First-principles data

At the HISS+SOC level, the Cs<sub>2</sub>Cd<sub>2</sub>OSe<sub>2</sub>(010) surface (C2/m, monoclinic) (4.3 Å film) shows an EA of 1.08 eV. According to vdW-DF3-opt2, the (101) surface of Ba5Zn4Ga (P4/mmm) (11.7 Å film) (remark: doubtful) has an average DOS within approximately ±0.2 eV of the Fermi level of 0.906 states/eV per atom. At the MACE-MPA-0 (machine-learned potential) level, PdPtSi<sub>4</sub> (Fdd2, orthorhombic) shows a shear sound speed (polycrystalline) of 2.786 km s⁻¹ and a θ<sub>D</sub> from the mean sound velocity of 368.2 K. According to r²SCAN, H<sub>i</sub><sup>0</sup> in Ta<sub>2</sub>NbMoB<sub>4</sub> (Amm2, orthorhombic) (24-atom cell) has an average DOS within approximately ±0.4 eV of the Fermi level of 0.306 states/eV per atom. According to HSE06, the Mn<sub>5</sub>Ni(10-10) surface (P-62m, hexagonal) (3.7 Å film) has an average DOS within approximately ±0.2 eV of the Fermi level of 0.510 states/eV per atom. According to MS0, Ba<sub>3</sub>ZrRu<sub>2</sub>O<sub>9</sub> (P6<sub>3</sub>/mmc, hexagonal) (remark: doubtful: it includes the strain energy of another functional's geometry) has a formation energy from the elements of -2.52 eV atom⁻¹. According to r²SCAN, ZrTa<sub>7</sub>C<sub>4</sub> (P3m1, trigonal) has a mass density of 13.74 g/cm3, a mean NN distance of 2.201 angstrom, a length of lattice vector a of 6.265 angstrom, a lattice constant c of 4.997 angstrom, a mean interatomic distance between zirconium and its 3 nearest neighbouring atoms of 2.281 angstrom and a mean interatomic distance between tantalum and its 3 nearest neighbouring atoms of 2.196 angstrom. At the MACE-MPA-0 (machine-learned potential) level, the Ca<sub>4</sub>Ag<sub>2</sub>Ga(10-11) surface (R-3m, rhombohedral) (13.1 Å film) shows a surface energy γ of 0.55 J m-2. According to PBEsol, Y<sub>3</sub>Au<sub>2</sub>Zn (P4/mmm, tetragonal) has an atomic volume of 22.2 Å^3/atom. At the HSE06 level, Pd<sub>Y</sub><sup>0</sup> in Y<sub>2</sub>Pd<sub>6</sub>B (Fm-3m, cubic) (36-atom cell) shows an average DOS within approximately ±0.4 eV of the Fermi level of 0.353 states/eV per atom. According to r²SCAN, Tl<sub>Hg</sub> in Cd<sub>3</sub>HgSe<sub>4</sub> (Pmn2<sub>1</sub>, orthorhombic) (1 in 4) has a length of lattice vector a of 8.732 angstrom, a b-axis lattice constant of 7.564 angstrom, a lattice constant c of 7.133 angstrom, a ⟨d<sub>NN</sub>⟩ (dopant site, 4-fold coordination) of 2.843 angstrom and a relative change in mean atomic volume of 1.412 %. At the HSEsol level, a sheet of Si2Se (Cmcm) (3 layers) shows an EA of 4.57 eV. At the HSE06 level, Rb<sub>2</sub>NaCuF<sub>6</sub> (Fm-3m, cubic) shows a calculated max. energy gap near E<sub>F</sub> of 5.018 eV, a calculated occupied-unoccupied gap of 3.897 eV and a maximum atom-resolved spin moment of 1.212 Bohr magnetons. At the r²SCAN level, the 211 MAX phase Hf<sub>2</sub>AlC(11-20) surface (4.9 Å film) shows a surface energy γ of 2.46 J m-2. According to r²SCAN, V<sub>Br</sub><sup>0</sup> (4-fold site) in RbAgBr<sub>3</sub> (I4/m, tetragonal) (30-atom cell, from the pure elements) has an E<sub>form</sub> of 0.86 eV. At the LDA level, the YAgCu(110) surface (I4mm, tetragonal) (12.5 Å film) shows a work function φ of 3.71 eV. At the PBEsol level, the MoNi<sub>5</sub>(10-10) surface (P-62m, hexagonal) (15.1 Å film) shows a work function φ of 4.89 eV. According to HSE06, V<sub>Zn</sub><sup>0</sup> (3-fold site) in Ba<sub>3</sub>Zn<sub>4</sub>Si<sub>4</sub> (Immm, orthorhombic) (33-atom cell) has an average DOS within approximately ±0.4 eV of the Fermi level of 0.272 states/eV per atom. According to PET-OMat-S (machine-learned potential), N<sub>i</sub><sup>0</sup> in Mn<sub>6</sub>N (C2/m, monoclinic) (28-atom cell, Mn-rich) has an E<sub>form</sub> of 0.25 eV. At the r²SCAN+rVV10 level, the BaNiSn<sub>2</sub>(11-20) surface (R-3m, rhombohedral) (6.5 Å film) shows an average DOS within approximately ±0.2 eV of the Fermi level of 0.647 states/eV per atom. According to HSEsol, a film, in (100) orientation, of Sc<sub>2</sub>Ni<sub>6</sub>Si (about 8 Å thick (on the ordered crystal's own axes), with Co for the outermost Ni) has an average DOS within approximately ±0.2 eV of the Fermi level of 0.321 states/eV per atom, an electron spin polarization in an energy window around E<sub>F</sub> of 12.99 % and a maximum atom-resolved spin moment of 1.883 Bohr magnetons. According to PBEsol+DMFT, FeIr<sub>2</sub>Ga<sub>4</sub> (C2/m, monoclinic) has a largest screened d-shell local moment in the paramagnetic phase of 1.612 Bohr magnetons, a largest unscreened (instantaneous) d-shell local moment of 2.197 Bohr magnetons and a quasiparticle mass enhancement of 2.530. At the vdW-DF2 level, V<sub>O</sub><sup>0</sup> (site 2 of 4) in Mg<sub>2</sub>GeSi<sub>2</sub>O<sub>8</sub> (C2/m, monoclinic) (26-atom cell) shows a calculated max. energy gap near E<sub>F</sub> of 3.614 eV and a calculated occupied-unoccupied gap of 3.614 eV. According to r²SCAN+SOC, a neutral Ti-on-Mo antisite in ZrTi2MoN2 (P2/m) (24-atom cell, from the pure elements) has an E<sub>form</sub> of -1.30 eV.